DFT results

At the r2SCAN level, niobium manganese carbide (NbMnC) (Pnc2, No. 30) (uniaxial strain ε = +2.4% along [001]) shows a density of states within about 0.4 eV of the Fermi energy of 0.460 states/eV per atom, a spin polarization ratio near the Fermi energy of 5.38 % and a maximum site-projected spin moment of 2.486 μB.
According to TPSS, the Ti-Nb-Co compound Ti3NbCo12 (Cmmm, No. 65) has a density of states within about 0.4 eV of the Fermi energy of 1.156 states/eV per atom.